monoclinic CoGe (C2/m): calculated and measured properties

Density: calculated: r²SCAN 8.425 g/cm³; GGA-PBE 8.159 g/cm³; LDA 8.753 g/cm³; GGA-PBEsol 8.515 g/cm³ | measured: 8.24 g/cm³ (Ni3Sn4 type, pycnometric)